{"formula": "OH-terminated α-cristobalite SiO2(101) with 4.9 single Si-OH groups per nm²", "case": "band of the antisymmetric Si-O stretch of O bonded to two Si (one mode per cell) at the reacting site after the step O-H* + SiMe3(NEt2) → O-SiMe2(NEt2)* + CH4, 1.6 nm² supercell", "xc": "rev-vdW-DF2", "remark": "the product may have lower forms", "mean length of the stretching bonds [Å]": 1.633}